First-principles data

formula & space group & method & net spin moment [μ_B/atom] \\
\hline
Ag2In2GeS6 & Cc & r2SCAN+rVV10 & 0.00 \\